Compound	Case	Method	Remark	net areal density of Mo atoms added per cycle at 100 °C [atoms/nm²]	net areal density of Mo atoms added per cycle at 200 °C [atoms/nm²]
thermal ALD of Mo on Mo(321) from MoCl4, then HCOOH	doses: 10 Pa for 2 s then 100 Pa for 10 s, with 5 s purges	a mean-field microkinetic model on optB88-vdW//rev-vdW-DF2 (worse than guessing on published processes)	this model missed its lab check; every site acts as a step edge in the model; no growth of Mo, with solid MoCl2 favoured; that may be false, as this functional puts deposition too far uphill	0.00	0.00